Computed values

| crystal | case | method | remark | lg(k/s⁻¹) at 200 °C | lg(k/s⁻¹) at 300 °C | lg(k/s⁻¹) at 400 °C |
|---|---|---|---|---|---|---|
| inward transport of atomic oxygen at the ScSi (010) facet terminated by scandium | cell axes with c < a < b, adsorbed O at 5.2 nm⁻² (3/cell), least-bound atom only, rest left on the surface, inward from its best surface site to its best site in the top 2.15 Å | RPBE + harmonic transition-state theory on rescaled rev-vdW-DF2 geometries and vibrations | not checked against measurements | 0.1 | 2.4 | 3.9 |
| inward diffusion of sulfur at the Al-terminated (110) face of γ-TiAl | indices of the four-atom cell, 1.5 S atoms/nm², from its most stable site up to 2.15 Å deep to that 2.15 to 5 Å deep | RPBE + harmonic transition-state theory on rescaled rev-vdW-DF2 geometries and vibrations | not checked against measurements; metastable, as a structure with a displaced host atom lies lower | -11.3 | -7.0 | -4.0 |
| inward transport of atomic hydrogen at the NiAl (100) facet terminated by aluminum | weakest-bound adatom at 10.6 H/nm² coverage (7 per cell), other adatoms staying on the surface, most stable site within 2.15 Å of the surface → most stable site at 2.15–4.3 Å depth, tunneling neglected | rev-vdW-DF2 + harmonic transition-state theory | not checked against measurements | 4.7 | 6.2 | 7.3 |
| outward B diffusion step at the CoSi2(110) surface terminated by Co and Si | absorbed B (up to 2.15 Å deep) to adsorbed, each in its lowest-energy site, 1.2 atoms/nm² | r2SCAN+rVV10 + harmonic transition-state theory on rescaled rev-vdW-DF2 geometries and vibrations | not checked against measurements; a host atom moved far off its site | 9.0 | 9.7 | 10.2 |
| migration of atomic fluorine out toward the stepped (321) face of molybdenum | least strongly bound atom of the F adlayer (10.8 nm⁻², 6 per cell), from its lowest-energy site within 2.15 Å below the surface to its lowest-energy adsorption site, other adatoms remaining on the surface | r2SCAN+rVV10 + harmonic transition-state theory on rescaled rev-vdW-DF2 geometries and vibrations | not checked against measurements; a lower route may have been missed | 9.2 | 9.8 | 10.3 |